{"formula": "K2H2Te", "sg": "C2/c", "xc": "DFT (r2SCAN)", "energy of formation [eV/atom]": -0.74}